DFT results

- Pt2Zr6P in P-62m, #189: r2SCAN real part ε1 of the complex permittivity for 633 nm light -7.1, imaginary permittivity ε″ at 633 nm 20